Crystal, Case, Method, Remark, Result
OH-terminated amorphous HfO2 (6.7 OH nm⁻²), "reaction O-[C2H6ClSi]* + HfCl4 → O-HfCl3* + [C2H6ClSi]Cl at a full inhibitor layer of dichlorodimethylsilane (bound by SiMe2Cl2 + H* → SiC2H6Cl* + HCl; 3.3 per nm²), 1.19 nm² surface unit cell", ωB97M-V//r2SCAN+rVV10, "not checked against measurements; from a constrained structure, not a true saddle; one patch of a glass that a learned potential made", saddle-point energy relative to the isolated reactants 1.52 eV; activation barrier from the adsorbed state 2.33 eV
pristine Cu(111), "reaction C4H10O3P* → C4H10O2P* + O* at a full inhibitor layer of butylphosphonic acid (bound by BuPO3H2 → PC4H10O3* + ½ H2; 5.4 per nm²), 1.48 nm² surface unit cell", transition-state theory on optB88-vdW//r2SCAN+rVV10, "r2SCAN+rVV10 missed its lab check on layers' densities and losses; faster ways of decomposing weren't searched; other bonds change too; the product can fall back, so it assumes a further step that takes 1 s; the products may lie far above their lowest places; with estimated vibrations", "base-10 logarithm of the per-site net rate in s⁻¹ at 150 °C, assuming no competing reactions -24.5; base-10 logarithm of the per-site net rate in s⁻¹ at 250 °C, assuming no competing reactions -19.8; base-10 logarithm of the per-site net rate in s⁻¹ at 350 °C, assuming no competing reactions -16.7"
F-terminated amorphous Al2O3 (7.2 F nm⁻²), "reaction F* + MoCl5 → Cl* + MoFCl4, cell footprint 1.11 nm², gas pressure set to 10 Pa", transition-state theory on optB88-vdW//r2SCAN+rVV10, r2SCAN+rVV10 missed its lab check on sticking probabilities; one patch of a glass that a learned potential made; other bonds change too; the slab has a lower form; with estimated vibrations, "decadic logarithm of the reverse reaction rate constant, k in s⁻¹, at 250 °C 9.8"
clean TiN(100), "reaction Si2Cl6 → SiCl3* + SiCl3* at a full inhibitor layer of butanethiol (bound by BuSH → C4H9S* + ½ H2; 5.6 per nm²), cell footprint 1.78 nm², gas pressure set to 10 Pa", transition-state theory on optB88-vdW//r2SCAN+rVV10, "not checked against measurements; from a constrained structure, not a true saddle; the inhibitors move aside, over an unknown barrier; the reference layer relaxed to a lower form; with estimated vibrations", log10(k/s⁻¹) from the adsorbed state at 400 °C -35.4
amorphous MoO3 with 4.1 OH per nm² (a model of molybdenum's native oxide), "reaction O-H* + Ru(tmm)(CO)3 → O-Ru(CO)3(tmm·H)* (Ru(tmm)(CO)3 = tricarbonyl(trimethylenemethane)ruthenium) at a full inhibitor layer of butylphosphonic acid (bound by BuPO3H2 + OH* → PC4H10O3* + H2O; 3.4 per nm²), less one molecule per cell,, 1.46 nm² cell", rev-vdW-DF2//r2SCAN+rVV10, not checked against measurements; one patch of a glass that a learned potential made; the reference layer relaxed to a lower form, adsorbed-product state energy with respect to the isolated reactants 1.10 eV
bare Ru(0001), "reaction [C8H20NSi]* + Hf(NMe2)4 → NMe2* + [C8H20NSi]Hf(NMe2)3* (Hf(NMe2)4 = tetrakis(dimethylamido)hafnium) at a full inhibitor layer of butyl(dimethylamino)dimethylsilane (bound by SiMe2(nBu)(NMe2) → SiC8H20N* + ½ H2; 1.9 per nm²), less one molecule per cell,, 1.57 nm² cell", optB88-vdW//r2SCAN+rVV10, not checked against measurements, adsorbed-product state energy with respect to the isolated reactants -0.59 eV
OH-terminated amorphous Ta2O5 (4.7 OH nm⁻²), "reaction SiMe3(NMe2) → SiMe3* + NMe2* (SiMe3(NMe2) = (dimethylamino)trimethylsilane), cell footprint 1.27 nm², gas pressure set to 10 Pa", transition-state theory on optB88-vdW//r2SCAN+rVV10, "r2SCAN+rVV10 missed its lab check on sticking probabilities; one patch of a glass that a learned potential made; the product can fall back, so it assumes a further step that takes 1 s; the slab has a lower form; with estimated vibrations", "base-10 logarithm of the per-site net rate in s⁻¹ at 150 °C, assuming no competing reactions 1.0"
hydroxylated h-La2O3(0001) with 10.0 OH nm⁻², "reaction [C6H6N]* + HfCl4 → Cl* + [C6H6N]HfCl3 at a full inhibitor layer of aniline (bound by aniline + OH* → C6H6N* + H2O; 3.3 per nm²), less one molecule per cell,, 1.20 nm² surface unit cell", rev-vdW-DF2//r2SCAN+rVV10, "not checked against measurements; the slab has a lower form; the surface has many forms, and lower ones may exist", ΔE_rxn (separated reactants → separated products) -0.44 eV
bare W(110), "reaction Hf(OtBu)4 → Hf(OtBu)3* + OtBu* (Hf(OtBu)4 = tetrakis(tert-butoxo)hafnium) at a full inhibitor layer of butanethiol (bound by BuSH → C4H9S* + ½ H2; 6.1 per nm²), 1.48 nm² cell, gas at 10 Pa", transition-state theory on optB88-vdW//r2SCAN+rVV10, "not checked against measurements; a surface atom is drawn up, over an unknown barrier; from a constrained structure, not a true saddle; the final products' energy is unknown; with estimated vibrations", "base-10 logarithm of the per-site net rate in s⁻¹ at 150 °C, assuming no competing reactions -116.2; base-10 logarithm of the per-site net rate in s⁻¹ at 250 °C, assuming no competing reactions -95.4; base-10 logarithm of the per-site net rate in s⁻¹ at 350 °C, assuming no competing reactions -81.2"
a-Si3N4 with 4.3 F/nm² and 4.3 NH/nm², "reaction N-H* + RuCp2 → N-Ru(C5H5)* + CpH (RuCp2 = bis(cyclopentadienyl)ruthenium), cell footprint 1.16 nm², gas pressure set to 10 Pa", transition-state theory on r2SCAN+rVV10, this method missed its lab check on sticking probabilities; a higher saddle may lie on the way; its edge-sharing tetrahedra may be unusually reactive; one patch of a glass that a learned potential made; the slab has a lower form, "Arrhenius activation energy for reaction from the adsorbed state (250 °C) 2.37 eV; log10 of the prefactor of the reaction from the adsorbed state in s⁻¹ at 250 °C 12.9; log10(k/s⁻¹) from the adsorbed state at 250 °C -10.0; decadic logarithm of the reverse reaction rate constant, k in s⁻¹, at 250 °C 4.8; log10 of the forward turnover frequency in s⁻¹ at 250 °C, neglecting the reverse reaction -16.8"
OH-terminated amorphous SiO2 (4.1 OH nm⁻²), "reaction O-[C5H10F3Si]* + Ru(EtCp)2 → O-Ru(EtCp)* + [C5H10F3Si]EtCp (Ru(EtCp)2 = bis(ethylcyclopentadienyl)ruthenium) at a full inhibitor layer of (dimethylamino)dimethyl(3,3,3-trifluoropropyl)silane (bound by SiMe2(C2H4CF3)(NMe2) + H* → SiC5H10F3* + C2H7N; 2.1 per nm²), 1.45 nm² surface unit cell", optB88-vdW//r2SCAN+rVV10, not checked against measurements; a higher saddle may lie on the way; one patch of a glass that a learned potential made; the slab has a lower form, saddle-point energy relative to the isolated reactants 2.32 eV; activation barrier from the adsorbed state 3.41 eV
pristine Mo(110), "reaction Mo(MeCp)(CO)2(NO) → O* + C8H7MoNO2* (Mo(MeCp)(CO)2(NO) = dicarbonyl(methylcyclopentadienyl)(nitrosyl)molybdenum) at a full inhibitor layer of aniline (bound by aniline → C6H6N* + ½ H2; 2.6 per nm²), cell footprint 1.54 nm², gas pressure set to 10 Pa", transition-state theory on optB88-vdW//r2SCAN+rVV10, "not checked against measurements; a spectator ligand has slipped on or left its metal; other bonds change too; the inhibitors move aside, over an unknown barrier; the product can fall back, so it assumes a further step that takes 1 s; with estimated vibrations", "base-10 logarithm of the per-site net rate in s⁻¹ at 150 °C, assuming no competing reactions -1.6; base-10 logarithm of the per-site net rate in s⁻¹ at 250 °C, assuming no competing reactions -3.5; base-10 logarithm of the per-site net rate in s⁻¹ at 350 °C, assuming no competing reactions -5.8"
"bare NiSi(010), in the setting Pnma, whose b is the shortest axis", "reaction RuCp2 → Ru(C5H5)* + C5H5* (RuCp2 = bis(cyclopentadienyl)ruthenium), 1.13 nm² cell, gas at 10 Pa", transition-state theory on r2SCAN+rVV10, this method missed its lab check on sticking probabilities; a higher saddle may lie on the way; a structure isn't fully relaxed; crowded by its periodic images; the adsorbed molecule has a nearly broken bond; the path was followed in a higher electronic state; the slab has a lower form, "base-10 logarithm of the per-site net rate in s⁻¹ at 150 °C, assuming no competing reactions -4.7; base-10 logarithm of the per-site net rate in s⁻¹ at 250 °C, assuming no competing reactions -1.4; base-10 logarithm of the per-site net rate in s⁻¹ at 350 °C, assuming no competing reactions 0.8; base-10 logarithm of the per-site net rate in s⁻¹ at 450 °C, assuming no competing reactions 2.3"
pristine Pt(111), "reaction [C4H9O3P]H* + MoO2Cl2 → [C4H9O3P]MoO2Cl* + HCl at a full inhibitor layer of butylphosphonic acid (bound by BuPO3H2 → PC4H10O3* + ½ H2; 4.8 per nm²), cell footprint 1.67 nm², gas pressure set to 10 Pa", transition-state theory on r2SCAN+rVV10, not checked against measurements; with estimated vibrations, Arrhenius activation energy for reaction from the adsorbed state (400 °C) 0.95 eV; log10 of the prefactor of the reaction from the adsorbed state in s⁻¹ at 400 °C 13.2; log10(k/s⁻¹) from the adsorbed state at 400 °C 6.1; log10 of the reactive uptake coefficient at 400 °C -6.0
pristine Co(0001), "reaction Hf(OiPr)4 → Hf(OiPr)3* + OiPr* (Hf(OiPr)4 = tetraisopropoxohafnium), cell footprint 1.47 nm², gas pressure set to 10 Pa", transition-state theory on optB88-vdW//r2SCAN+rVV10, r2SCAN+rVV10 missed its lab check on sticking probabilities, log10(k/s⁻¹) from the adsorbed state at 250 °C 8.5
bare cubic-phase TaN(100) with a distortion, "reaction MoO2Cl2 → MoO2Cl* + Cl* at a full inhibitor layer of bis(dimethylamino)dimethylsilane (bound by SiMe2(NMe2)2 → SiC4H12N* + C2H6N*; 1.3 per nm²), less one molecule per cell,, cell footprint 1.54 nm², gas pressure set to 10 Pa", transition-state theory on r2SCAN+rVV10, not checked against measurements; the ideal slab's distortion is peculiar to this cell; with estimated vibrations, Arrhenius activation energy for reaction from the adsorbed state (400 °C) 0.49 eV; log10 of the prefactor of the reaction from the adsorbed state in s⁻¹ at 400 °C 13.2; log10(k/s⁻¹) from the adsorbed state at 400 °C 9.6